Calculations on TaO₂ in I4₁/a (at 300 K) with r²SCAN yield a median mean free path of heat carriers of 43 nm, a median heat-carrier speed of 2.7 km s⁻¹ and a median τph (heat carriers) of 14 ps.

With r2SCAN+rVV10, we obtain for Y₂Te₃ in Fddd (at 300 K) a median mean free path of heat carriers of 73 nm, a median heat-carrier speed of 1.7 km s⁻¹ and a median τph (heat carriers) of 34 ps.

Calculations on Sr₂CrN₃ in P1̄ (at 600 K) with r²SCAN yield a median mean free path of heat carriers of 16 nm, a median heat-carrier speed of 3.0 km s⁻¹ and a median τph (heat carriers) of 4.4 ps.

Calculations on PbMgF₆ in R3̄ (at 600 K) with r²SCAN yield a median mean free path of heat carriers of 9.1 nm, a median heat-carrier speed of 2.5 km s⁻¹ and a median τph (heat carriers) of 3.6 ps.

Calculations on Ge₂B₂O₅ in P1 (at 300 K) with r²SCAN yield a median mean free path of heat carriers of 49 nm, a median heat-carrier speed of 3.0 km s⁻¹ and a median τph (heat carriers) of 15 ps.

With r²SCAN, we obtain for GaCr₅Se₈ in F4̄3m (at 600 K) a median mean free path of heat carriers of 45 nm, a median heat-carrier speed of 2.3 km s⁻¹ and a median τph (heat carriers) of 16 ps.

Calculations on Mg(VO)₂(PO₄)₂ in C2/m (at 300 K) with r2SCAN+U yield a median mean free path of heat carriers of 33 nm, a median heat-carrier speed of 3.6 km s⁻¹ and a median τph (heat carriers) of 7.3 ps.

Calculations on MgGeO₃ ilmenite (at 600 K) with r²SCAN yield a median mean free path of heat carriers of 24 nm, a median heat-carrier speed of 4.3 km s⁻¹ and a median τph (heat carriers) of 4.8 ps.

With r²SCAN, we obtain for La₂ZnPdO₆ in P2₁/c (at 300 K) a median mean free path of heat carriers of 40 nm, a median heat-carrier speed of 2.7 km s⁻¹ and a median τph (heat carriers) of 12 ps.

With r²SCAN, we obtain for Sr3Cu2O5 in Immm (at 600 K) a median mean free path of heat carriers of 11 nm, a median heat-carrier speed of 3.2 km s⁻¹ and a median τph (heat carriers) of 3.3 ps.

Calculations on K₂PbO₃ in Cmc2₁ (at 300 K) with r²SCAN yield a median mean free path of heat carriers of 9.4 nm, a median heat-carrier speed of 1.9 km s⁻¹ and a median τph (heat carriers) of 4.8 ps.

With r2SCAN+rVV10, we obtain for In₄SnSe₈ in R3m (at 600 K) a median mean free path of heat carriers of 25 nm, a median heat-carrier speed of 1.9 km s⁻¹ and a median τph (heat carriers) of 12 ps.